First-principles data

Formula & Space group & Method & Mean atomic volume [Å^3/atom] \\
\hline
monoclinic Cs5Na4Ce3F18 & No. 8 & r2SCAN+U & 19.3 \\
monoclinic Cs2Mn2V3O11 & No. 8 & r2SCAN+U & 18.6 \\
monoclinic BeHBO3 & No. 4 & r2SCAN meta-GGA & 7.0 \\
triclinic Fe2O3(OH) & No. 1 & r2SCAN+U & 11.1 \\